| Formula | Case | Functional | Remark | Core-level C 1s binding energy (from the vacuum level of the adsorbate-free surface, calibrated to one measured line) [eV] |
|---|---|---|---|---|
| SiO2(101) (α-cristobalite, single SiOH: 4.9 nm⁻²) | C atom (in C4H11NSi; bonded to 3 H and N) of the adsorbed product of the step O-SiMe2(NMe2)* + H → O-SiMe2(NMeCH2)* + H2 (earlier: SiMe2(NMe2)2 binds at O-H and loses NMe2 as HNMe2), adsorption density 0.61 nm⁻² | HSE06 ΔSCF on r2SCAN+rVV10 geometries | its lab check passed, but had no case like this; the product may have lower forms | 291.28 |